Computed values

compound; space group; system; functional; WF [eV]
tantalum monoxide; Pm-3m; (110) surface, t_film = 15.8 Å; LDA; 3.77
Ba2In; Pnma; (010) surface, 11.7 Å film; r2SCAN; 2.51
Ba₂PtCu; R3m; (11-20) surface, t_film = 4.4 Å; PBEsol; 2.67
Y5AsSb4; I4/mmm; (100) surface, 8.6 Å film; r2SCAN+SOC; 3.89
Y₄CuIn; P2₁/m; (010) surface, t_film = 13.9 Å; SCAN+rVV10; 2.83
ScNi₂Ge₃; I4/mmm; (101) surface, t_film = 7.7 Å; LDA; 4.66
Co₂PtNi₄; Imm2; (100) surface, t_film = 3.8 Å; BEEF-vdW; 4.77
MgSc₂Au₂; P4/mbm; (100) surface, t_film = 19.1 Å; BLYP; 2.70